First-principles data

With PBEsol ΔSCF on r2SCAN+rVV10 geometries, we obtain for a surface Hf atom (bonded to 6 O, and to S of the adsorbate; 1.1 Å below the adsorbate-free surface's top heavy atom) beside intact adsorbed EtSH on hydroxylated (001) surface of monoclinic HfO2 with 7.6 bridging OH groups per nm² (coverage 0.95 per nm²) (remark: its lab check passed, but had no case like this; its calibration, in a metal, may not carry over; less sure for a transition metal in a compound) a Hf 4f7/2 core-level binding energy (CLBE, from the surface's pre-adsorption vacuum level, aligned to one measured peak) of 20.95 eV.